Q: What does GGA-PBEsol give for NaAg3F4 [Pm-3m]?
A: The formation energy per atom is -1.29 eV/atom.

Q: What does revTPSS give for natisite-type lithium titanosilicate (remark: doubtful: it includes the strain energy of another functional's geometry)?
A: The formation energy per atom is -2.74 eV/atom.

Q: What does GGA-PBEsol give for YInAl2O6 [R32]?
A: The formation energy per atom is -2.87 eV/atom.

Q: What does GGA-PBEsol give for monoclinic TiPdPt2Si3Ge [Pm]?
A: The formation energy per atom is -0.59 eV/atom.

Task: estimate the DFT-LDA result for trigonal HfTe2 (hafnium(IV) telluride) [P-3m1].
Answer: formation energy per atom -0.82 eV/atom

Task: estimate the GGA-PBE result for tetragonal TaNbRu2 [P4/mmm].
Answer: formation energy per atom -0.28 eV/atom

Task: estimate the PET-OMat-S (machine-learned potential) result for rhombohedral AlTaCSi [R3m].
Answer: formation energy per atom -0.17 eV/atom

Q: What does RPBE give for monoclinic Ga4AlP4Sb [Cm] (remark: doubtful: it includes the strain energy of another functional's geometry)?
A: The formation energy per atom is -0.34 eV/atom.

Q: What does PET-OMat-S (machine-learned potential) give for monoclinic Ni5Pd3Si2Ge6 [Pm]?
A: The formation energy per atom is -0.35 eV/atom.

Task: estimate the PBEsol+D3(BJ) result for In3Ga2AlN6 [Cm] (remark: doubtful: it includes the strain energy of another functional's geometry).
Answer: formation energy per atom -0.47 eV/atom

Q: What does r2SCAN meta-GGA give for a freestanding sheet of orthorhombic CdSn3O4 [Amm2] (1L) (remark: doubtful: it includes the strain energy of another functional's geometry)?
A: The formation energy per atom is -1.20 eV/atom.

Task: estimate the r2SCAN meta-GGA result for Mo3Al3Si2Ge [C2].
Answer: formation energy per atom -0.36 eV/atom

Q: What does GGA-PBE give for cubic InW3 [Fm-3m]?
A: The formation energy per atom is 0.61 eV/atom.

Q: What does PBE+rVV10L give for rock-salt TiN [Fm-3m] (remark: doubtful: it includes the strain energy of another functional's geometry)?
A: The formation energy per atom is -1.83 eV/atom.
Experimentally, it has a formation enthalpy of -80.5 kcal/mol (face-centred cubic).

Q: What does SevenNet-0 (machine-learned potential) give for trigonal Ti3CN2 [P-3m1]?
A: The formation energy per atom is -1.52 eV/atom.

Q: What does rev-vdW-DF2 give for a freestanding sheet of 3R-niobium(IV) sulfide (1L)?
A: The formation energy per atom is -1.13 eV/atom.

Q: What does r2SCAN meta-GGA give for hexagonal ZrNb3B8 [P6/mmm]?
A: The formation energy per atom is -0.83 eV/atom.

Q: What does PET-OMat-S (machine-learned potential) give for Mg2Y4Ni2CuAg [Amm2]?
A: The formation energy per atom is -0.35 eV/atom.

Task: estimate the DFT-LDA result for LaYBi2Se4 [P4/mmm].
Answer: formation energy per atom -0.99 eV/atom

Q: What does PET-OMAD-S+D3(BJ) (machine-learned potential) give for monoclinic HfSn2S4Se2 [Cm]?
A: The formation energy per atom is -0.84 eV/atom.

Q: What does r2SCAN meta-GGA give for monoclinic Y2Sc2AlIn3N8 [P2]?
A: The formation energy per atom is -1.07 eV/atom.

Q: What does DFT-LDA give for a freestanding sheet of rhombohedral NbSTe [R3m] (1L) (remark: doubtful: it includes the strain energy of another functional's geometry)?
A: The formation energy per atom is -0.76 eV/atom.

Task: estimate the PET-MAD-S 1.6+D3(BJ) (machine-learned potential) result for monoclinic Bi2Sb2Se3TeS2 [Pm].
Answer: formation energy per atom -0.34 eV/atom

Task: estimate the GGA-PBEsol result for rhombohedral CsLuS2 [R-3m].
Answer: formation energy per atom -1.86 eV/atom

Task: estimate the r2SCAN meta-GGA result for hexagonal Ta4NbVN6 [P-6].
Answer: formation energy per atom -1.32 eV/atom

Q: What does r2SCAN meta-GGA give for monoclinic Cd4TeSSe2 [Cm]?
A: The formation energy per atom is -0.69 eV/atom.

Q: What does revPBE give for thortveitite-type scandium digermanate [C2/m] (remark: doubtful: it includes the strain energy of another functional's geometry)?
A: The formation energy per atom is -2.31 eV/atom.

Q: What does GGA-PBE give for WC-type VN [P-6m2] (remark: doubtful: it includes the strain energy of another functional's geometry)?
A: The formation energy per atom is -1.16 eV/atom.
Measurements on VN (Fm-3m) find a formation enthalpy of -217.2 kJ/mol, or -1.126 eV/atom (298 K).

Task: estimate the revPBE+D3(BJ) result for CuPt-ordered GaAlAs2 (remark: doubtful: it includes the strain energy of another functional's geometry).
Answer: formation energy per atom -0.33 eV/atom

Task: estimate the GGA-PBE result for orthorhombic AuCuSn2 [Pnnm].
Answer: formation energy per atom -0.11 eV/atom

Task: estimate the GGA-PBE result for tetragonal YSc2N3 [I4/mmm] (remark: doubtful: it includes the strain energy of another functional's geometry).
Answer: formation energy per atom -1.81 eV/atom

Q: What does SevenNet-0 (machine-learned potential) give for orthorhombic Ba3ZrTiSnO9 [Amm2]?
A: The formation energy per atom is -2.88 eV/atom.